Calculated properties

With HSE, we obtain for In on La's site in rhombohedral LaAlO3 [R-3c] (remark: this charge state isn't settled) a nearest-neighbour In–O distance, charge state +2 of 2.21 Å, a displacement of In from the lattice site in charge state +2 of 0.50 Å, a nearest-neighbour In–O distance, charge state 0 of 2.24 Å, a displacement of In from the lattice site in charge state 0 of 0.21 Å, a nearest-neighbour In–O distance, charge state -2 of 2.68 Å and a displacement of In from the lattice site in charge state -2 of 0.02 Å.
Calculations on the point defect In_La in cubic lanthana [Ia3̄, #206] (on the 8a site with 6 O neighbours at a mean 2.45 Å) with HSE yield a nearest-neighbour In–O distance, charge state +2 of 2.12 Å, a displacement of In from the lattice site in charge state +2 of 0.39 Å, a nearest-neighbour In–O distance, charge state 0 of 2.29 Å, a displacement of In from the lattice site in charge state 0 of 0.00 Å, a nearest-neighbour In–O distance, charge state -2 of 2.74 Å and a displacement of In from the lattice site in charge state -2 of 0.03 Å.